## LaNi₂Si in Pmmn
DFT-HSE06 results
lowest zone-center optical phonon frequency (negative if imaginary): 64.63 cm⁻¹

## SrMgSbH in P3m1
MACE-MPA-0 (machine-learned potential) results
single-crystal elastic constant C44: 31.03 GPa
VRH Poisson's ratio: 0.208
polycrystalline longitudinal elastic wave velocity v_l: 3.608 km/s
shear sound speed (polycrystalline): 2.190 km/s
elastic Debye temperature θ_D: 252.8 K

## RuTi₂ in I4/mmm
DFT-PBEsol results
remark: doubtful: it relaxed to a cell whose proportions differ from the given one's by over 8%
density of states within about 0.4 eV of the Fermi energy: 1.004 states/eV per atom
highest Γ-point phonon frequency of the simulation cell: 335.0 cm⁻¹

## HfCo₂B₂ in I4/mmm
BEEF-vdW results
formation energy: -0.65 eV per atom

## ZnGeO3 in Amm2
DFT-r2SCAN results
lowest zone-center optical phonon frequency (negative if imaginary): 48.95 cm⁻¹

## Lu₃Zr₂N₄ in P3̄m1
PET-OMAD-S (machine-learned potential) results
single-crystal elastic constant C44: 94.66 GPa
VRH Poisson's ratio: 0.246

## TaRhCu₂ in I4/mmm
HLE17 results
density of states within about 0.2 eV of the Fermi energy: 0.689 states/eV per atom
⟨v_F⟩: 3.512 10⁵ m/s

## Rb₃KS₂ in P4̄m2
DFT-r2SCAN results
formation energy: -1.22 eV per atom

## AlTiPt₆ in P4/mmm, on the lattice of MgTiPt6
DFT-HSE06 results
density of states within about 0.2 eV of the Fermi energy: 0.415 states/eV per atom

## SrCaMgS₃ in C2/c
PET-OMat-S (machine-learned potential) results
bulk modulus B_0: 57 GPa

## SiGe in P6̄m2, +3.6% shear strain between [0001] and [11-20]
DFT-HSE06 results
lowest zone-center optical phonon frequency (negative if imaginary): 67.02 cm⁻¹

## Lu₃Zn₂Ga in P4/mmm, on the lattice of Y3Zn2Ga
DFT-r2SCAN results
room-temperature resistivity: 28.7 micro-ohm cm